We ran MACE-MPA-0+D3(BJ) (machine-learned potential) on Pb₂ZrSnO₆ in R3m (remark: without LO-TO splitting) and found that its highest Γ-point phonon frequency is 744 cm⁻¹.